Calculated properties

| compound | symmetry | theory | result |
|---|---|---|---|
| rhombohedral CsKI₂ | R-3m, No. 166 | r²SCAN with spin–orbit coupling | hole-band spin splitting 0.00 meV; valence-band linear Rashba/Dresselhaus spin-splitting coefficient 0.00 eV Å; conduction-band spin splitting 0.00 meV; linear spin-splitting coefficient of the conduction band 0.00 eV Å |
| rhombohedral Tl₆TeO₁₂ | R-3, No. 148 | r²SCAN with spin–orbit coupling | hole-band spin splitting 0.00 meV; valence-band linear Rashba/Dresselhaus spin-splitting coefficient 0.00 eV Å; conduction-band spin splitting 0.00 meV; linear spin-splitting coefficient of the conduction band 0.00 eV Å |
| monoclinic Ba₃La₂UN₆ | C2/m, No. 12 | r²SCAN with spin–orbit coupling | hole-band spin splitting 0.00 meV; valence-band linear Rashba/Dresselhaus spin-splitting coefficient 0.00 eV Å; conduction-band spin splitting 0.00 meV; linear spin-splitting coefficient of the conduction band 0.00 eV Å |
| monoclinic K₂LiScCl₆ | P2₁/c, No. 14 | r²SCAN with spin–orbit coupling | hole-band spin splitting 0.00 meV; valence-band linear Rashba/Dresselhaus spin-splitting coefficient 0.00 eV Å; conduction-band spin splitting 0.00 meV; linear spin-splitting coefficient of the conduction band 0.00 eV Å |
| C15H12ClN3O | P-1 | r²SCAN with spin–orbit coupling | hole-band spin splitting 0.00 meV; valence-band linear Rashba/Dresselhaus spin-splitting coefficient 0.00 eV Å; conduction-band spin splitting 0.00 meV; linear spin-splitting coefficient of the conduction band 0.00 eV Å |
| orthorhombic K₂SrTiO₄ | Pmn2₁, No. 31 | r²SCAN with spin–orbit coupling | hole-band spin splitting 0.00 meV; conduction-band spin splitting 0.00 meV |
| triclinic C₁₄H₁₂Cl₂OS | P1, No. 1 | r²SCAN with spin–orbit coupling | hole-band spin splitting 0.00 meV; conduction-band spin splitting 0.00 meV |
| Rb2BaP2O7 | R32 | r²SCAN with spin–orbit coupling | hole-band spin splitting 0.00 meV; conduction-band spin splitting 0.00 meV |
| 39H-SiC | - | r²SCAN with spin–orbit coupling | hole-band spin splitting 0.00 meV; conduction-band spin splitting 0.00 meV |
| monoclinic Al₂S₂BrCl | Cm, No. 8 | r²SCAN with spin–orbit coupling | hole-band spin splitting 0.00 meV; valence-band linear Rashba/Dresselhaus spin-splitting coefficient 0.09 eV Å; conduction-band spin splitting 1 meV |
| cubic NbFeAs | F-43m, No. 216 | r²SCAN with spin–orbit coupling | hole-band spin splitting 0.00 meV; conduction-band spin splitting 0.00 meV |
| nadorite (PbSbO₂Cl) | - | r²SCAN with spin–orbit coupling | hole-band spin splitting 0.00 meV; valence-band linear Rashba/Dresselhaus spin-splitting coefficient 0.00 eV Å; conduction-band spin splitting 0.00 meV; linear spin-splitting coefficient of the conduction band 0.00 eV Å |